Calculated properties

Task: estimate the HSE06 hybrid DFT result for orthorhombic Li₂RbCsBr₄ (Amm2).
Answer: a 7.798 Å, unit-cell parameter b 4.434 Å and c lattice constant 15.59 Å

Q: What does PBEsol+DMFT give for cubic MoRb₃Se₄ (I4̄3m)?
A: The calculated E_g is 0.00 eV.